| compound | system | method | remark | result |
|---|---|---|---|---|
| t-ZrO2 | point defect Cr_Zr | r²SCAN with HSE06 band edges | this method missed its lab check on levels | no-phonon line energy for electron trapping by the defect in charge state 0 3.03 eV; Franck-Condon shift dFC for capture of an electron by a center of charge 0 1.80 eV; avg. phonon energy (e⁻ capture at q = 0) 54 meV; Huang–Rhys factor (lower bound) for electron capture in the 0 charge state 33.6; classical electron capture barrier for charge state 0 0.21 eV; emission bandwidth at 300 K for electron capture by a center of charge 0 0.83 eV |
| 4H-SiC | point defect Na_Si, 4H structure, k site of the Si sublattice, defect charge -3, 1e20 defects per cm³, phonon-carrier scattering excluded, isotropic average | r²SCAN + T-matrix and Boltzmann transport | this method missed its lab check on dopants that give free carriers; the defect's scattering is probably a little low | κL (300 K, boundary MFP 20 nm) 24.3 W/m-K; κL (300 K, boundary MFP 100 nm) 51.9 W/m-K; κL (300 K, boundary MFP 1000 nm) 103 W/m-K |